{"formula": "C18H36Cl4N8O6Pt", "sg": "P-1", "xc": "r2SCAN+rVV10", "volume [Å³ per atom]": 9.8}
{"formula": "C10H15N3O2", "sg": "#13", "xc": "hybrid DFT (HSE06)", "calculated least direct gap [eV]": 2.27, "calculated band gap with spin-orbit coupling [eV]": 2.27}